We ran ωB97M-V//ωB97X-D3(BJ) on gaseous CF3CF=CH2 (name: 2,3,3,3-tetrafluoropropene) and found that its vertical ionization energy is 11.10 eV and its adiabatic ionization energy is 10.64 eV.